DFT (LDA) predicts that NaTaOCl4 (C2) (remark: doubtful) has a harmonic mean of the directional hole effective masses of 1.581 m0.

DFT-PBEsol predicts that BaIn₂O₄ (No. 11) has a harmonic mean of the directional hole effective masses of 1.419 m0, a Hill shear modulus of 41.54 GPa, a VRH Young's modulus of 110.3 GPa, an isotropic Poisson ratio (VRH) of 0.328, an aggregate compressional wave velocity VP of 4.973 km/s and a speed of sound (shear waves, polycrystal) of 2.515 km/s.

AK13 gives PbMg3Se2Te2 (Amm2) a harmonic mean of the directional hole effective masses of 1.085 m0.

DFT-PBEsol gives Mg₃Nb₂O₈ (No. 12) (remark: doubtful) a harmonic mean of the directional hole effective masses of 2.855 m0.

DFT-r2SCAN gives Cs₂Te₅ (No. 12) a harmonic mean of the directional hole effective masses of 0.430 m0, a Hill shear modulus of 7.35 GPa, a VRH Young's modulus of 18.70 GPa, an isotropic Poisson ratio (VRH) of 0.272 and an aggregate compressional wave velocity VP of 2.187 km/s.

r2SCAN+rVV10 predicts that Cu2CdGeS2Se2 (Fmm2) has a harmonic mean of the directional hole effective masses of 0.315 m0.

TASK gives Mg2PbS3 (P-3m1) a harmonic mean of the directional hole effective masses of 0.442 m0.

DFT-r2SCAN predicts that AuCuSc₂Te₄ (No. 121) has a harmonic mean of the directional hole effective masses of 0.893 m0.

DFT-PBEsol predicts that Rb₂K₂Sr₃CaSb₄ (No. 42) has a harmonic mean of the directional hole effective masses of 0.914 m0, a Hill shear modulus of 7.27 GPa, a VRH Young's modulus of 18.95 GPa, a highest phonon frequency at q = 0 for the cell used in the calculation of 184.3 cm⁻¹, an excess enthalpy over a mechanical mixture of P4mm RbKCa₂Sb₂ and P4mm RbKSr₂Sb₂ of 2.446 meV per atom and an isotropic Poisson ratio (VRH) of 0.303.

DFT-r2SCAN gives CaYAgSe₃ (No. 63) a harmonic mean of the directional hole effective masses of 0.550 m0.

DFT-r2SCAN gives KMg4Sb3 (P4/mmm) a harmonic mean of the directional hole effective masses of 0.492 m0.

DFT-r2SCAN predicts that Cs₂Zn₂AsP (No. 12) has a harmonic mean of the directional hole effective masses of 0.182 m0, a highest phonon frequency at q = 0 for the cell used in the calculation of 316.6 cm⁻¹ and an excess enthalpy over a mechanical mixture of P63/mmc CsZnP and P63/mmc CsZnAs of 1.738 meV per atom.

DFT (LDA) gives SnGeSeTe (No. 160) (remark: doubtful: the gap is so narrow that the bands may be inverted) a harmonic mean of the directional hole effective masses of 0.166 m0.

DFT-PBEsol gives Hg₃PClI₂ (No. 6) a harmonic mean of the directional hole effective masses of 0.192 m0, a Hill shear modulus of 5.76 GPa, a VRH Young's modulus of 14.81 GPa, an isotropic Poisson ratio (VRH) of 0.285 and an aggregate compressional wave velocity VP of 1.666 km/s.

DFT-r2SCAN gives Y7InO12 (Pm) (remark: doubtful) a harmonic mean of the directional hole effective masses of 2.308 m0.

r2SCAN+D4 gives AuCuGa2O4 (P-6m2) a harmonic mean of the directional hole effective masses of 0.461 m0.

DFT-r2SCAN gives Al₄P₂AsSb (No. 121) a harmonic mean of the directional hole effective masses of 0.294 m0.

r2SCAN+D3(BJ) predicts that Bi3SbSe2Te4 (Pm) has a harmonic mean of the directional hole effective masses of 0.169 m0, a highest phonon frequency at q = 0 for the cell used in the calculation of 166.5 cm⁻¹ and an excess enthalpy over a mechanical mixture of R3̄m Sb₂SeTe₂ and R3̄m Bi₂SeTe₂ of 1.693 meV per atom.

DFT-HSE06 predicts that LuYO₃ (No. 11) (remark: doubtful) has a harmonic mean of the directional hole effective masses of 1.375 m0.

DFT-r2SCAN predicts that HIrSSe (No. 160) has a harmonic mean of the directional hole effective masses of 1.062 m0.

DFT-PBEsol predicts that KIBr₂ (No. 194) has a harmonic mean of the directional hole effective masses of 1.878 m0, an elastic constant C11 of 8.65 GPa, an elastic constant C12 of 6.22 GPa, an elastic constant C13 of 8.51 GPa and an elastic constant C33 of 21.81 GPa.

vdW-DF gives GaBNAs (Amm2) a harmonic mean of the directional hole effective masses of 0.314 m0.

DFT-r2SCAN gives Zr₂Pt₂PbSi (No. 160) a harmonic mean of the directional hole effective masses of 0.423 m0.

vdW-DF predicts that Mg₂FeH₆ (No. 225) (at 20 GPa) (remark: doubtful) has a harmonic mean of the directional hole effective masses of 7.135 m0.

PBEsol+U predicts that TiSiO4 (P63mc) (remark: doubtful) has a harmonic mean of the directional hole effective masses of 1.780 m0.

DFT (LDA) gives BaAg₂SiSTe₃ (No. 8) a harmonic mean of the directional hole effective masses of 0.325 m0.

HISS predicts that BiNbO₄ (No. 36) has a harmonic mean of the directional hole effective masses of 2.505 m0.

GLLB-SC predicts that YTeF (No. 186) has a harmonic mean of the directional hole effective masses of 0.648 m0.

r2SCAN-L predicts that LuBiV2O8 (I-4) has a harmonic mean of the directional hole effective masses of 1.538 m0.

DFT-r2SCAN gives BeCu₂SnSeS₃ (No. 1) a harmonic mean of the directional hole effective masses of 0.412 m0, a highest phonon frequency at q = 0 for the cell used in the calculation of 502.2 cm⁻¹ and an excess enthalpy over a mechanical mixture of I4̄ BeCu₂SnSe₄ and I4̄ BeCu₂SnS₄ of 4.323 meV per atom.

DFT (LDA) gives Ba₆MgZnO₈ (No. 155) (remark: doubtful) a harmonic mean of the directional hole effective masses of 1.001 m0.

DFT-r2SCAN gives Y₂SnTe₄ (No. 12) a harmonic mean of the directional hole effective masses of 0.619 m0.